First-principles data

Calculations on RbTl2In3Cl6 (C2/m) with HSE06 yield a calculated E_g of 2.93 eV. Calculations on rhombohedral Al₂Ba₂CaPt₇ (R3̄m) with r2SCAN yield a calculated E_g of 0.00 eV. Calculations on monoclinic Ba₂CdCl₆ (P2₁/c) with r²SCAN+rVV10 yield a calculated E_g of 4.89 eV. With HSE06, we obtain for trigonal GeO₆SeSr (P312) a calculated E_g of 4.77 eV. Calculations on orthorhombic As₂La₃O (Pnma) with r²SCAN+rVV10 yield a calculated E_g of 0.00 eV. Calculations on rhombohedral Ca₃Sc₃Te₈Y (R3̄m) with r²SCAN+rVV10 yield a calculated E_g of 0.00 eV. Calculations on monoclinic Ca₂GeP₂ (P2₁/c) with r2SCAN yield a calculated E_g of 0.70 eV. With HSE06, we obtain for Rb2NiCl5 (I4mm) a calculated E_g of 1.46 eV. Calculations on tetragonal HfPd₉Te₂ (P4/mmm) with r2SCAN yield a calculated E_g of 0.00 eV. Calculations on orthorhombic F₅O₂Ru (Immm) with HSE06 yield a calculated E_g of 0.08 eV. With HSE06, we obtain for monoclinic CrInNa₂Se₄ (P2/m) a calculated E_g of 1.63 eV. With HSE06, we obtain for KVO2(HPO4) (Pbca) a calculated E_g of 3.83 eV. Calculations on rhombohedral F₆K₂NaV (R3̄m) with HSE06 yield a calculated E_g of 3.60 eV. With HSE06, we obtain for monoclinic F₆K₅Na (C2/m) a calculated E_g of 8.22 eV. Calculations on Cs4FeO4 (P21/c) with r²SCAN+U yield a calculated E_g of 1.11 eV. Calculations on beta-LiZnPO₄·H₂O with HSE06 yield a calculated E_g of 6.42 eV. Calculations on hexagonal NpO₉Rb₂Si₃ (P6₃/m) with HSE06 yield a calculated E_g of 4.00 eV. With HSE06, we obtain for triclinic C₂₀H₁₆N₂O (P1̄) a calculated E_g of 3.80 eV. With r2SCAN, we obtain for rhombohedral InO₆ScTl₂ (R3) a calculated E_g of 1.28 eV. Calculations on Li2GdHoF8 (I-4) with HSE06 (remark: 4f levels left out) yield a calculated E_g of 10.10 eV. With r2SCAN, we obtain for orthorhombic AcAg₂BS₄ (I222) a calculated E_g of 1.01 eV. Calculations on NH4NaMnP2O7·3H2O (Cc) with HSE06 yield a calculated E_g of 5.26 eV. With HSE06, we obtain for cubic As₇Mn₃ (Im3̄m) a calculated E_g of 0.00 eV. Calculations on tetragonal Ba₂O₅Ti₂ (P4/mmm) with HSE06 yield a calculated E_g of 0.00 eV. Calculations on monoclinic B₂Ba₃Se₆ (C2/m) with HSE06 yield a calculated E_g of 2.55 eV. Calculations on triclinic B₂H₂In₂O₁₈P₄Rb₂ (P1̄) with HSE06 yield a calculated E_g of 6.26 eV. Calculations on triclinic CrO₈S₂ (P1) with HSE06 yield a calculated E_g of 0.55 eV. With HSE06, we obtain for monoclinic Br₄HgTl₂ (C2/m) a calculated E_g of 2.77 eV. Calculations on triclinic Al₉B₂CrO₁₈ (P1) with HSE06 yield a calculated E_g of 5.60 eV. Calculations on triclinic C₁₀H₁₁NO₂S (P1̄) with HSE06 yield a calculated E_g of 4.53 eV. With HSE06, we obtain for monoclinic CaMg₅Se₆ (C2/m) a calculated E_g of 3.03 eV. With r2SCAN, we obtain for orthorhombic Ag₅Au₃ (Cmmm) a calculated E_g of 0.00 eV.